First-principles data

Crystal	Space group	System	Theory	Result
Ag2GeO3	Pmmn	-	DFT (PBEsol)	lowest optical phonon at the zone centre (negative if imaginary) 37.31 cm⁻¹
InCu	#123	-	DFT (PBE)	lowest optical phonon at the zone centre (negative if imaginary) 102.2 cm⁻¹
Cd6S3Se2Te	#8	-	Stillinger-Weber (force field)	lowest optical phonon at the zone centre (negative if imaginary) 64.41 cm⁻¹
SnSi4Ge5	#160	-	MACE-MPA-0 (machine-learned potential)	lowest optical phonon at the zone centre (negative if imaginary) 44.13 cm⁻¹
beta-MoSi2	#180	+1.2% biaxial strain in the (0001) plane	PET-OMAD-S (machine-learned potential)	lowest optical phonon at the zone centre (negative if imaginary) 181.3 cm⁻¹
Pb2ZnSe2Te	Immm	-	PET-OMat-S (machine-learned potential)	lowest optical phonon at the zone centre (negative if imaginary) -70.51 cm⁻¹
Ga3Al3As4P2	#8	-	PET-OMAD-S+D3(BJ) (machine-learned potential)	lowest optical phonon at the zone centre (negative if imaginary) 58.23 cm⁻¹
Al3P2As	#119	-	GFN1-xTB (tight binding)	lowest optical phonon at the zone centre (negative if imaginary) 81.66 cm⁻¹
ZnBeS2	#156	-1.5% biaxial strain in the (0001) plane	DFT (PBE)	lowest optical phonon at the zone centre (negative if imaginary) 109.4 cm⁻¹; mean electronic relative permittivity 5.586
MgCd2ZnTe4	P3m1	-	DFT (PBEsol)	lowest optical phonon at the zone centre (negative if imaginary) 23.37 cm⁻¹
BiSbTe3	-	2D sheet	vdW-DF-cx	lowest optical phonon at the zone centre (negative if imaginary) 43.48 cm⁻¹
orthorhombic MgLiN	-	-	DFT (PBEsol)	lowest optical phonon at the zone centre (negative if imaginary) 164.1 cm⁻¹; mean electronic relative permittivity 5.072